At the AM05 level, monoclinic Ta<sub>2</sub>V<sub>2</sub>CrRh (Pm) (remark: doubtful: it includes the strain energy of another functional's geometry) shows an E<sub>mix</sub> (ref. V<sub>4</sub>CrRh and Ta<sub>4</sub>CrRh, both Cmmm) of 30.51 meV atom⁻¹.